Computed values

With HSE06 (partly with r2SCAN force constants) + T-matrix, we obtain for the point defect Pd_Si in 3C-carborundum (space group F-43m) (net charge +2 e) (remark: not checked against measurements; the defect's scattering is probably a little low; a charged defect's resonance can depend on the cell's size; from a small supercell, whose images affect the defect strongly) a lowest phonon resonance frequency (sharp or broad resonance) in the scattering phase shifts of 4.3 THz.